According to PBEsol ΔSCF on r2SCAN+rVV10 geometries, an O atom (bonded to 2 Si of the surface; one of 2 alike) of reacted O2 (split into 2 × O (on Si)) on (100)-oriented Si₀.₅Ge₀.₅ in the 2×1 dimer reconstruction with one chemisorbed Cl at every dimer atom (coverage 0.82 × 10¹⁴ cm⁻²) (remark: not checked against measurements; one random arrangement of the alloy; other products may be lower) has an O 1s binding energy shift relative to O bonded to 2 H in gas-phase H₂O of -2.78 eV.
At the PBEsol ΔSCF on r2SCAN+rVV10 geometries level, a surface O atom (bonded to O and 3 La; 2.7 Å below the adsorbate-free surface's top heavy atom) beside reacted F2 (split into 2 × F (on La)) on hydroxyl-terminated hexagonal La₂O₃(0001) with a surface OH density of 10.0 nm⁻² (coverage 0.83 × 10¹⁴ cm⁻²) (remark: its lab check passed, but had no case like this; one of several forms of this termination; the surface is metastable, as it has a lower form; the substrate's O line converged slowly; other products may be lower; a little less sure, as it converged slowly) shows an O 1s CLS relative to the substrate component of 2.86 eV.
According to r2SCAN ΔSCF, an O atom (neighbours Ga at 1.86 Å (which has 5 O), Zn at 1.96 Å (4 O), Ga at 1.98 Å (5 O), Ga at 2.22 Å (4 O); 2.44 Å from the defect) at interstitial H (charge -1; as H on metal; nearest metals Ga at 1.6 Å, Zn at 2.4 Å, Ga at 2.8 Å, Zn at 2.9 Å and Ga at 3.0 Å) in amorphous oxide with a metal composition of In:Ga:Zn = 1:4:1 (remark: not checked against measurements; a learned potential made the glass; usually not the lowest form at this charge; without the cell's charged background, about 0.2 eV higher per unit of positive charge) has an O 1s BE shift vs. mean O BE of the defect-free film of 0.02 eV.
According to r2SCAN ΔSCF, an O atom (neighbours Ga at 1.94 Å (which has 4 O), Zn at 2.06 Å (4 O), In at 2.20 Å (5 O), In at 2.40 Å (5 O); 2.63 Å from the defect) at an O vacancy (charge +2; the missing O was bonded to 3 In; nearest metals In at 2.2 Å, In at 2.5 Å, In at 3.1 Å, Ga at 3.5 Å and In at 3.5 Å) in amorphous oxide with a metal composition of In:Ga:Zn = 3:1:1 (remark: not checked against measurements; a learned potential made the glass; without the cell's charged background, about 0.2 eV higher per unit of positive charge) has an O 1s BE shift vs. mean O BE of the defect-free film of 0.61 eV.
According to r2SCAN ΔSCF, an O atom (neighbours Ga at 1.87 Å (which has 4 O), Ga at 2.05 Å (3 O), In at 2.23 Å (6 O), In at 2.23 Å (6 O); 3.35 Å from the defect) at an O vacancy holding one H (charge -1; as H on metal; the missing O was bonded to 2 Ga and 1 Zn; nearest metals Ga at 1.6 Å, Zn at 1.7 Å, Ga at 1.9 Å, Ga at 2.9 Å and Zn at 3.4 Å) in amorphous oxide with a metal composition of In:Ga:Zn = 1:3:2 (remark: not checked against measurements; a learned potential made the glass; it may ionize in a larger cell; metals trap two of the electrons, and in HSE06 such forms are almost never as stable as charge +1; without the cell's charged background, about 0.2 eV higher per unit of positive charge) has an O 1s BE shift vs. mean O BE of the defect-free film of -0.35 eV.
At the HSE06 ΔSCF on r2SCAN+rVV10 geometries level, an O atom (bonded to Mo; one of 2 alike) of intact adsorbed MoO2Cl2 on AlN(10-10), with one OH on each top Al and one H on each top N (coverage 1.08 per nm²) (remark: not checked against measurements; the surface is metastable, as it has a lower form) shows an O 1s core-electron binding energy shift (ΔCEBE) relative to O bound to Mo in an isolated MoO₂Cl₂ molecule of -2.61 eV.
At the r2SCAN ΔSCF level, an O atom (neighbours Ga at 1.83 Å (which has 4 O), Zn at 1.92 Å (4 O), In at 2.12 Å (5 O); 2.49 Å from the defect) at an O vacancy with one H 2.4 Å away (charge -1; as H on metal; the missing O was bonded to 1 In, 1 Ga and 2 Zn; the metals nearest to the vacant site are In at 1.7 Å, In at 1.9 Å, Ga at 2.5 Å, In at 2.5 Å and In at 3.4 Å) in amorphous oxide with a metal composition of In:Ga:Zn = 3:2:1 (remark: not checked against measurements; a learned potential made the glass; it may ionize in a larger cell; metals trap two of the electrons, and in HSE06 such forms are almost never as stable as charge +1; without the cell's charged background, about 0.2 eV higher per unit of positive charge) shows an O 1s BE shift vs. mean O BE of the defect-free film of -0.52 eV.
At the LAK ΔSCF on r2SCAN geometries level, the O atom (of those within 4 Å) whose 1s level changes most at an O vacancy (charge +2) in amorphous In-Zn-O with In:Zn = 1:3 (remark: not checked against measurements; a learned potential made the glass; without the cell's charged background, about 0.2 eV higher per unit of positive charge; some sites include a lasting rearrangement of the glass) shows a mean O 1s core-level binding-energy shift over 34 sites (relative to the O mean in the defect-free film) of 0.35 eV, a shift in O 1s core-electron binding energy (ΔCEBE) from the O average of the film without defects, minimum of 34 sites of -0.59 eV, an O 1s binding energy minus its mean over O atoms in the defect-free film, highest of 34 sites of 1.20 eV, a mean core-level binding-energy shift ΔE_B of O 1s (8 sites bonded to 2 In and 2 Zn, zero at the O average of the defect-free film) of 0.32 eV, a mean core-level binding-energy shift ΔE_B of O 1s (14 sites bonded to 1 In and 3 Zn, zero at the O average of the defect-free film) of 0.46 eV and a mean O 1s core-level binding-energy shift over the 8 sites bonded to 4 Zn (relative to the O mean in the defect-free film) of 0.42 eV.
According to r2SCAN ΔSCF, the vacancy–Al complex (VMg–AlMg) in MgO (Fm3̄m) (charge -1, atom: O with 5 Mg at 1.98 to 2.05 Å, 2.2 Å from the defect) (remark: such values missed their lab check) has an O 1s BE shift vs. pristine crystal of -1.14 eV, an O 1s BE shift due to initial-state effects, relative to the perfect lattice of -1.23 eV and a final-state contribution to the O 1s core-level shift relative to the perfect crystal of 0.09 eV.
According to HSE06 ΔSCF, an O atom (bonded to 2 Si at 1.64 Å with an angle of 149°; 1.6 Å from the defect's centre; at the Si/SiO2 interface at the channel's lower face) at a Si dangling bond (backed by two Si and one O) (charge 0; spin moment 1 μB; 0.5 Å into the Si from the Si/SiO2 interface at the channel's lower face) in a stack of (001) silicon with Hf₀.₅Zr₀.₅O₂ over an interlayer of SiO₂ (remark: atoms' shifts narrowly missed their lab check; one small model of the interface; the mean of any spin-split line) has a defect-induced shift in the O 1s binding energy of the same atom of -0.08 eV.
At the r2SCAN ΔSCF on HSE06 geometries level, an O atom (bonded to 1 H at 0.98 Å, 1 Zn at 1.97 Å, 1 Ga at 1.98 Å and 1 In at 2.45 Å; bonded to the added H; 1.6 Å into the amorphous In3GaZn2O8 from the interface) at an In vacancy with added 2 H (charge +1; 1.5 Å into the amorphous In3GaZn2O8 from the interface) in a stack of bilayer of a-Al₂O₃ on top of a-In₃GaZn₂O₈ (remark: atoms' shifts narrowly missed their lab check; one small model of the interface; includes a wider rearrangement of the stack) shows an O 1s binding energy shift relative to the average inside the defect-free amorphous In₃GaZn₂O₈ of 1.86 eV.
At the LAK ΔSCF on r2SCAN geometries level, an O atom (bonded to 1 Si at 1.69 Å and 3 Hf at 2.28 to 2.50 Å; bonded to the added Si; 4.2 Å into the monoclinic HfO2(010) from the electrode's outer plane) at Si on Hf's site (3.6 Å into the monoclinic HfO2(010) from the electrode's outer plane) in a stack of m-HfO₂(010) with TiN(001) top and bottom electrodes and 3.7 additional O atoms per nm² (remark: atoms' shifts narrowly missed their lab check; one small model of the interface; includes a wider rearrangement of the stack) shows a defect-induced shift in the O 1s binding energy of the same atom of 0.88 eV.
According to r2SCAN ΔSCF, K at the Sn position (KSn) in alpha-SnO (charge -1, atom: O with 3 Sn at 2.13 to 2.15 Å and 1 K at 2.61 Å, 2.6 Å from the defect) (remark: such values missed their lab check) has an O 1s BE shift vs. pristine crystal of -0.54 eV, an O 1s BE shift due to initial-state effects, relative to the perfect lattice of -0.71 eV and a final-state contribution to the O 1s core-level shift relative to the perfect crystal of 0.17 eV.
According to r2SCAN ΔSCF, the Cu–Al complex (Cuᵢ–Al_Hf) in monoclinic HfO₂ (charge -2, atom: O with 1 Al at 1.87 Å, 1 Cu at 2.01 Å and 2 Hf at 2.13 to 2.16 Å, 1.9 Å from the defect) (remark: such values missed their lab check) has an O 1s XPS chemical shift vs. the equivalent site in the defect-free crystal of -0.60 eV, an O 1s core-level shift with respect to the site-averaged pristine bulk value of -0.84 eV, an initial-state contribution to the O 1s core-level shift relative to the same site in the perfect crystal of -0.37 eV and a final-state relaxation contribution to the O 1s BE shift from the perfect-lattice value at the same site of -0.23 eV.
According to r2SCAN ΔSCF, an O atom (neighbours Ga at 1.90 Å (which has 4 O), Zn at 1.91 Å (4 O), In at 2.13 Å (6 O), Ga at 2.25 Å (5 O)) in amorphous oxide with a metal composition of In:Ga:Zn = 5:1:3 (quenched sample no. 6, free of defects) (remark: not checked against measurements; a learned potential made the glass) has an O 1s BE shift vs. mean O BE of the defect-free film of 0.02 eV.
According to r2SCAN ΔSCF, an O atom (of a hydroxyl; neighbours Ga at 1.90 Å (which has 4 O), Ga at 2.04 Å (5 O); H at 0.982 Å; 0.98 Å from the defect) at interstitial H (charge +1; as a hydroxyl; nearest metals Ga at 2.3 Å, Ga at 2.4 Å, Ga at 2.6 Å, Zn at 2.6 Å and Ga at 3.1 Å) in amorphous Ga-Zn-O with Ga:Zn = 5:1 (remark: a learned potential made the glass; without the cell's charged background, about 0.2 eV higher per unit of positive charge) has an O 1s BE shift vs. mean O BE of the defect-free film of 1.57 eV.
At the LAK ΔSCF on r2SCAN geometries level, an O atom (neighbours Zn at 1.91 Å (which has 4 O), In at 2.11 Å (5 O), In at 2.14 Å (5 O); 2.6 Å from the defect) at an O vacancy holding two H (charge 0; as two H on metals; the missing O was bonded to 4 Zn; nearest metals Zn at 1.7 Å, Zn at 2.0 Å, Zn at 2.1 Å, Zn at 2.6 Å and In at 3.1 Å) in amorphous In-Zn-O with In:Zn = 1:5 (remark: not checked against measurements; a learned potential made the glass) shows an O 1s BE shift vs. mean O BE of the defect-free film of 0.19 eV.
At the PBEsol ΔSCF on r2SCAN+rVV10 geometries level, an O atom (bonded to C and Si, and to Ge of the surface) of intact adsorbed SiMe3(OMe) on clean Ge(100)-p(2×2) surface with asymmetric dimers (coverage 0.78 × 10¹⁴ cm⁻²) (remark: not checked against measurements) shows a core-level O 1s binding-energy shift (relative to O bonded to C and Si in gaseous SiMe3(OMe)) of 0.22 eV.
At the r2SCAN ΔSCF level, an O atom (neighbours Ga at 2.07 Å (which has 5 O), In at 2.15 Å (6 O), In at 2.23 Å (5 O), In at 2.30 Å (6 O)) in amorphous In-Ga-O with In:Ga = 2:1 (quenched sample no. 5, free of defects) (remark: not checked against measurements; a learned potential made the glass) shows an O 1s BE shift vs. mean O BE of the defect-free film of 0.19 eV.
At the LAK ΔSCF on r2SCAN geometries level, an O atom (neighbours Ga at 1.82 Å (which has 4 O), Ga at 1.94 Å (4 O), Zn at 2.02 Å (5 O); 3.71 Å from the defect) at interstitial H (charge -1; as H on metal; nearest metals Zn at 1.6 Å, Ga at 1.8 Å, Ga at 2.9 Å, Zn at 3.1 Å and Zn at 3.2 Å) in amorphous Ga-Zn-O with Ga:Zn = 2:1 (remark: not checked against measurements; a learned potential made the glass; usually not the lowest form at this charge; without the cell's charged background, about 0.2 eV higher per unit of positive charge) shows an O 1s BE shift vs. mean O BE of the defect-free film of -0.62 eV.
At the LAK ΔSCF on r2SCAN geometries level, an O atom (of a hydroxyl; neighbours Zn at 1.92 Å (which has 4 O), Zn at 2.02 Å (4 O), In at 2.34 Å (6 O); H at 1.031 Å; 1.03 Å from the defect) at interstitial H (charge +1; as a hydroxyl; nearest metals Zn at 2.3 Å, Zn at 2.4 Å, Zn at 2.5 Å, In at 2.6 Å and Zn at 2.7 Å) in amorphous In-Zn-O with In:Zn = 1:2 (remark: a learned potential made the glass; includes a lasting rearrangement of the glass; without the cell's charged background, about 0.2 eV higher per unit of positive charge) shows an O 1s BE shift vs. mean O BE of the defect-free film of 1.51 eV.
At the PBEsol ΔSCF on HSE06 geometries level, an O atom (bonded to 2 Si at 1.65 to 1.69 Å with an angle of 144°; 1.1 Å from the defect's centre; 0.4 Å into the 4H-SiC from the interface at the Si face (0001) of 4H-SiC) at a C vacancy (charge 0; 1.3 Å into the 4H-SiC from the interface at the Si face (0001) of 4H-SiC) in a stack of SiO₂ on polar 4H-SiC surfaces (remark: atoms' shifts narrowly missed their lab check; one small model of the interface; atoms move off their sites) shows a defect-induced shift in the O 1s binding energy of the same atom of -0.07 eV, an initial-state component of the O 1s CLS vs. the same atom in the defect-free cell of 0.54 eV and a ΔE_B^final(O 1s), screening term only, vs. the same atom without the defect of -0.61 eV.
According to LAK ΔSCF on r2SCAN geometries, an O atom (bonded to 3 Hf at 1.98 to 2.45 Å; 2.7 Å from the defect's centre; 2.6 Å into the amorphous HfO2 from the electrode's outer plane) at a Ti vacancy (in the electrode's outer plane against the amorphous HfO2) in a stack of a-HfO₂/a-SiO₂ capacitor with TiN(001) top and bottom electrodes and an extra 1.7 O atoms per nm² (remark: atoms' shifts narrowly missed their lab check; one small model of the interface; the stack has a lower, rebuilt form) has a defect-induced shift in the O 1s binding energy of the same atom of -0.04 eV.
At the PBEsol ΔSCF on HSE06 geometries level, an O atom (bonded to 2 Si at 1.61 to 1.65 Å with an angle of 143°; 4.2 Å from the defect's centre; 0.6 Å into the amorphous SiO2 from the Si0.75Ge0.25/SiO2 interface at the channel's upper face) at a Si vacancy with added H (charge -1; 2.6 Å into the Si0.75Ge0.25 from the Si0.75Ge0.25/SiO2 interface at the channel's upper face) in a stack of Si₀.₇₅Ge₀.₂₅(001) channel strained to Si with HfO₂/SiO₂ as gate dielectric (remark: atoms' shifts narrowly missed their lab check; one small model of the interface; the alloy is an ordered stand-in) shows a defect-induced shift in the O 1s binding energy of the same atom of -0.17 eV, an initial-state component of the O 1s CLS vs. the same atom in the defect-free cell of -0.06 eV and a ΔE_B^final(O 1s), screening term only, vs. the same atom without the defect of -0.11 eV.